crystal	case	theory	remark	result
HfO2:B (6.25 cat%) in the monoclinic P21/c phase with compensating V_O on 1.56% of sites	0 GPa, Hf30B2O63 quasirandom supercell, single configuration	r²SCAN+rVV10	-	average AIM (Bader) charge of B 2.43 e; average AIM (Bader) charge of Hf 2.72 e; average AIM (Bader) charge of O -1.37 e
t-Hf0.5Zr0.5O2:B (P42/nmc) with 6.25% B on the cation sublattice and 1.56% charge-compensating V_O on the O sublattice	0 GPa, Hf15Zr15B2O63 quasirandom supercell, single configuration	r²SCAN+rVV10	the tetragonal cell is distorted, and is tetragonal only on average	average AIM (Bader) charge of B 2.43 e; average AIM (Bader) charge of Hf 2.73 e; average AIM (Bader) charge of Zr 2.70 e; average AIM (Bader) charge of O -1.37 e